When a Cu-for-Mn substitution (CuMn) (5-fold site) in manganese(II) nitride in P4/mmm, No. 123 (1 in every 24 substituted) is calculated with HSEsol, the total spin moment per cell is 4.894 μB and the maximum spin magnetic moment on a single atom is 3.835 μB.
We ran r2SCAN meta-GGA on a neutral Ti-on-Bi antisite in Ti4CuBi2 in C2/c (28-atom cell, from the pure elements) and found that its formation energy E_f is 1.69 eV.
We ran rev-vdW-DF2 on Ti2Rh in I4/mmm, No. 139 and found that its D(E) averaged from about 0.4 eV below to about 0.4 eV above EF is 0.642 states/eV per atom.
When the (10-10) facet of Ta2CoAl3 in P63/mmc, No. 194 (4.4-Å-thick slab) is calculated with PBEsol+SOC, the D(E) averaged from about 0.2 eV below to about 0.2 eV above EF is 0.883 states/eV per atom, the maximum spin magnetic moment on a single atom is 0.462 μB and the maximum absolute site-resolved orbital moment m_orb is 0.068 μB.
When an As-for-S substitution (AsS) in NiRh2S4 in I41/amd, No. 141 (1 in every 16 substituted) is calculated with PET-OMat-S (machine-learned potential), the substitution energy E_sub is 0.56 eV.
We ran GGA-PBEsol on a Ti-for-Rh substitution (TiRh) in B2 RhIn (1 in every 16 substituted) and found that its D(E) averaged from about 0.4 eV below to about 0.4 eV above EF is 0.526 states/eV per atom, its spin polarisation near the Fermi level is 7.47 %, its total spin moment per cell is 1.398 μB and its maximum spin magnetic moment on a single atom is 0.925 μB.
When BaRuO4 in P21/c is calculated with GGA-PBEsol, the calculated HOMO-LUMO gap is 0.251 eV.
We ran HSE06 hybrid DFT on a neutral vacant Cd site (VCd) (site 3 of 3) in Pb4Cd3S7 in Cm, No. 8 (42-atom host supercell) (remark: doubtful: the k-mesh, or the interpolation on it, may be too coarse) and found that its calculated max. energy gap near EF is 1.460 eV.
When titanium orthosilicate in P-421m, No. 113 is calculated with r2SCAN+D3(BJ)-ATM, the CBM effective mass is 2.28 m_e.
When MgRh2Ni in I-4m2, No. 119 is calculated with r2SCAN+rVV10 (remark: doubtful: the average over energy may be far from the value at the Fermi level itself, and can even change the other way), the D(E) averaged from about 0.4 eV below to about 0.4 eV above EF is 0.975 states/eV per atom.
We ran GGA-PBEsol on an O-for-H substitution (OH) in LiNiH3 in Pm-3m, No. 221 (1 in every 24 substituted) and found that its substitution energy E_sub is -1.33 eV.
When a Be-for-Al substitution (BeAl) (next to 5 As and 1 P) in GaAl6P3As4 in C2/m, No. 12 (1 in every 18 substituted) is calculated with PET-OMAD-S (machine-learned potential), the substitution energy E_sub is 1.00 eV.